Simulation summary

lead hafnium oxide (PbHf6O13) in P-1, No. 2
functional: r2SCAN
formation energy: -3.51 eV/atom

Mg4CdTe5 in P3m1
functional: G0W0 with spin-orbit coupling
theoretical band gap: 2.74 eV

tungsten sulfide (WS) in R-3m, No. 166
functional: r²SCAN+D4
magnetic moment: 0.00 μB/atom

K2PdC2 in P-3m1
functional: r2SCAN
magnetic moment: 0.00 μB/atom

rhombohedral NaNbO3 in R3c, No. 161
functional: r²SCAN+rVV10
magnetic moment: 0.00 μB/atom

silver niobium oxide (AgNbO3) in R3c, No. 161, (02-21) facet
functional: PBEsol
surface energy: 0.74 J/m2

ordered MgSn0.5Si0.5P2 in I-4, No. 82
functional: r²SCAN+rVV10
elongation of the equilibrium shape: 1.02
flatness of the equilibrium shape: 1
share of the equilibrium shape on its main form of face: 41 %
mean surface energy of the equilibrium shape: 1.01 J/m²
formation energy of a 5 nm particle: -0.275 eV per atom
sphericity of the equilibrium shape: 0.95

praseodymium iridium silicide (PrIrSi) in I41md, No. 109
functional: r2SCAN
formation energy: -1.00 eV/atom

lead titanium iridium oxide (Pb4TiIr3O14) in R-3m, No. 166
functional: r2SCAN
shear modulus: 90 GPa
Young's modulus: 230 GPa

strontium iridium oxide (SrIr2O6) in P-31m, No. 162, (0001) facet
functional: r2SCAN
surface energy: 0.88 J/m2

CsCuS in Cmcm
functional: rev-vdW-DF2
density: 3.82 g/cm³
energy above competing phases: -40 meV/atom

Li3La5Bi3FeV4O24 in P1
functional: HSE06
density: 6.81 g/cm³
energy above competing phases: 122 meV/atom

barium scandium iridium germanide (BaSc2IrGe) in P4/nmm, No. 129
functional: r2SCAN
remark: the magnetic order is undecided
largest atomic moment: 0.11 μB
magnetisation: 0.05 T
size of the spin polarisation at Fermi level: 5 %

CsHf6Si10Te2 in P-4m2, No. 115
functional: r²SCAN+rVV10
bulk modulus: 98 GPa

LiZnAsS4 in I-4, No. 82
functional: NEVPT2
energy of Co²⁺'s ⁴T1(F) band: 0.97 eV
energy of Co²⁺'s ⁴T1(P) band: 2.46 eV

Ba2CeYTi2N6 in Cc
functional: r2SCAN
density: 5.64 g/cm³
energy above competing phases: 56 meV/atom
cohesive energy: 5.76 eV/atom

lithium yttrium iodide (Li3YI6) in C2, No. 5
functional: r2SCAN
formation energy: -1.46 eV/atom

TaFeAl intermetallic in Imma, No. 74
functional: r2SCAN
formation energy: -0.31 eV/atom

As6S5 in P1, No. 1
functional: HSE06
theoretical band gap: 2.22 eV

magnesium ruthenium hydride (Mg2RuH6) in Fm-3m, No. 225
functional: r²SCAN+rVV10
formation energy: -0.41 eV/atom

titanium nitride (Ti9N7) in C2/m, No. 12, (203) facet
functional: r2SCAN
surface energy: 1.72 J/m2

potassium lead tin chloride (K2PbSnCl6) in P21/c, No. 14, (112) facet
functional: r²SCAN+rVV10
surface energy: 0.21 J/m2

AgCu2SbTe4 in I-42m, No. 121
functional: r²SCAN+rVV10
volume: 29.0 Å³/atom

Bi2TeS2(100) surface in Pnma, No. 62
functional: r²SCAN+rVV10
ionization potential: 5.53 eV

Ag3TaS4 in P-43m
functional: r2SCAN
bulk modulus: 24 GPa

CdAlSbS in R3m, No. 160
functional: r²SCAN+rVV10
magnetic moment: 0.00 μB/atom

Cs2NaGdHF5(111) surface in Amm2, No. 38
functional: r2SCAN
surface energy: 0.36 J/m2

half-Heusler ScPtSb in F-43m, No. 216
functional: r2SCAN
density: 9.38 g/cm³
energy above competing phases: -265 meV/atom
cohesive energy: 5.37 eV/atom

Nb4WSb4O19 in Cc, No. 9
functional: r2SCAN
theoretical least direct gap: 2.15 eV

silver beryllium aluminum telluride (Ag11Be2Al11Te24) in C2, No. 5
functional: HSEsol
formation energy: -0.45 eV/atom

titanium tin fluoride (TiSnF6) in P-43m, No. 215
functional: r2SCAN
formation energy: -3.18 eV/atom

Ta2Si3As in Cmcm, No. 63
functional: r2SCAN
volume: 15.5 Å³/atom